Simulation summary

* Y6TaO12 (space group R-3): MACE-MPA-0 (machine-learned potential) elastic modulus C44 62.50 GPa, Poisson's ratio (Hill) 0.303
* RbCdInBr₆ (space group P312, #149): PBEsol elastic modulus C44 5.51 GPa, Poisson's ratio (Hill) 0.334, speed of sound (longitudinal, polycrystalline) 2.231 km/s, transverse acoustic velocity vT in polycrystalline form 1.115 km/s, Debye temperature from elastic constants 112.7 K
* Mg₂Ni₃In (space group P6₃/mmc, #194): MACE-MPA-0 (machine-learned potential) elastic modulus C44 22.64 GPa, Poisson's ratio (Hill) 0.343, speed of sound (longitudinal, polycrystalline) 4.642 km/s, transverse acoustic velocity vT in polycrystalline form 2.267 km/s, Debye temperature from elastic constants 305.4 K
* La₃RhSe₂ (space group I4/mmm, #139): PET-MAD-S 1.6 (machine-learned potential) elastic modulus C44 23.69 GPa, Poisson's ratio (Hill) 0.299, speed of sound (longitudinal, polycrystalline) 3.911 km/s, transverse acoustic velocity vT in polycrystalline form 2.093 km/s, Debye temperature from elastic constants 229.9 K
* AuGaTe₂ (space group I4̄2d, #122): LDA elastic modulus C44 25.62 GPa, max. Γ phonon freq. (computed cell) 209.9 cm-1, Poisson's ratio (Hill) 0.360, speed of sound (longitudinal, polycrystalline) 3.406 km/s, transverse acoustic velocity vT in polycrystalline form 1.591 km/s, Debye temperature from elastic constants 173.3 K
* CaRhSb2 (space group R3m): PET-OMat-S (machine-learned potential) elastic modulus C44 28.81 GPa, Poisson's ratio (Hill) 0.374, speed of sound (longitudinal, polycrystalline) 3.694 km/s, transverse acoustic velocity vT in polycrystalline form 1.658 km/s, Debye temperature from elastic constants 190.7 K
* Ca₃PdZn₈ (space group C2/m, #12): MACE-MPA-0 (machine-learned potential) elastic modulus C44 28.90 GPa, Poisson's ratio (Hill) 0.300, speed of sound (longitudinal, polycrystalline) 3.968 km/s, transverse acoustic velocity vT in polycrystalline form 2.120 km/s, Debye temperature from elastic constants 265.2 K
* InSnBi (space group I4mm, #107): PET-OMat-S (machine-learned potential) elastic modulus C44 13.10 GPa, Poisson's ratio (Hill) 0.435, speed of sound (longitudinal, polycrystalline) 2.462 km/s, transverse acoustic velocity vT in polycrystalline form 0.832 km/s, Debye temperature from elastic constants 91.19 K
* Zr₂Pt₂SnSi (space group R3m, #160): HSE06 elastic modulus C44 68.53 GPa, Poisson's ratio (Hill) 0.298, speed of sound (longitudinal, polycrystalline) 5.097 km/s, transverse acoustic velocity vT in polycrystalline form 2.734 km/s, Debye temperature from elastic constants 334.2 K
* Y₃MnAl₃Si₂ (space group P6̄2m, #189): PBEsol (remark: not the ground state) elastic modulus C44 101.2 GPa, Poisson's ratio (Hill) 0.197, speed of sound (longitudinal, polycrystalline) 6.596 km/s, transverse acoustic velocity vT in polycrystalline form 4.053 km/s, Debye temperature from elastic constants 501.8 K
* Pt2NiAg (space group R-3m): PET-OMat-S (machine-learned potential) elastic modulus C44 42.50 GPa, Poisson's ratio (Hill) 0.345, speed of sound (longitudinal, polycrystalline) 4.125 km/s, transverse acoustic velocity vT in polycrystalline form 2.005 km/s, Debye temperature from elastic constants 272.3 K
* ScAgSe2 (space group P-3m1): MACE-MPA-0 (machine-learned potential) elastic modulus C44 11.01 GPa, Poisson's ratio (Hill) 0.369, speed of sound (longitudinal, polycrystalline) 3.804 km/s, transverse acoustic velocity vT in polycrystalline form 1.734 km/s, Debye temperature from elastic constants 207.5 K
* CaSc₄Pd₅ (space group P4/mmm, #123): PET-MAD-S 1.6 (machine-learned potential) elastic modulus C44 32.72 GPa, Poisson's ratio (Hill) 0.322, speed of sound (longitudinal, polycrystalline) 4.451 km/s, transverse acoustic velocity vT in polycrystalline form 2.281 km/s, Debye temperature from elastic constants 286.7 K
* HfV8W3 (space group P3m1): PET-OMat-S (machine-learned potential) elastic modulus C44 64.46 GPa, Poisson's ratio (Hill) 0.345, speed of sound (longitudinal, polycrystalline) 5.224 km/s, transverse acoustic velocity vT in polycrystalline form 2.542 km/s, Debye temperature from elastic constants 346.6 K
* Sr₂CdGe₂OS₆ (space group P4̄2₁m, #113): HSE06 elastic modulus C44 13.75 GPa, Poisson's ratio (Hill) 0.312, speed of sound (longitudinal, polycrystalline) 4.295 km/s, transverse acoustic velocity vT in polycrystalline form 2.244 km/s, Debye temperature from elastic constants 257.6 K
* La2Y2Ge2O (space group I4/mmm): MACE-MPA-0 (machine-learned potential) elastic modulus C44 25.05 GPa, Poisson's ratio (Hill) 0.233, speed of sound (longitudinal, polycrystalline) 4.332 km/s, transverse acoustic velocity vT in polycrystalline form 2.555 km/s, Debye temperature from elastic constants 290.2 K